DFT results

According to GGA-PBEsol, CdZn4Se4Te (space group Cm, No. 8) has a formation energy of -0.58 eV atom⁻¹.

According to r²SCAN, Ru4Ni2Al3Ga3 (space group I4/mmm, No. 139) has a formation energy of -0.55 eV atom⁻¹.

At the GGA-PBEsol level, AuNiS2 (space group R-3m) shows a volume of 16.7 Å^3/atom.

At the AM05 level, Au2In (space group I4/mmm, No. 139) shows an incompressibility of 111 GPa.

At the GGA-PBEsol level, CaNbSbO6 (space group Cm, No. 8) shows a static dielectric constant ε_0 of 13.8.

According to TM, Ga4NP2Sb (space group P3m1, No. 156) (uniaxial [1-100] strain of -1%) has a computed band gap E_g of 0.00 eV.

According to r²SCAN, ScPd2In2 (space group P-3m1, No. 164) has a product of resistivity and electron mean free path along the c direction of 11.11 10⁻¹⁶ Ω m².

According to rVV10, TeSe2 (space group C2) (+1.6% uniaxial strain along [010]) (remark: doubtful: it relaxed to a cell whose proportions differ from the given one's by over 8%) has a volume of 29.5 Å^3/atom.